Simulation summary

CuNa₁₁C₁₂O₁₂N₁₂(201) [No. 5]
functional: DFT (r2SCAN)
E_surf: 0.38 J/m2